DFT results

| Formula | Space group | System | Functional | Calculated band gap [eV] |
|---|---|---|---|---|
| H2SeSr2 | I4/mmm | - | DFT-LDA | 2.0 |
| PbSe2Te2Zn3 | Amm2 | - | GW (G₀W₀@HSE06) | 2.0 |
| SrTiSb | I4/mmm | -0.5% biaxial strain in the (110) plane | hybrid DFT (HSE06) | 0.0 |
| CaLi2 intermetallic | Fd-3m | - | HSE12s | 0.0 |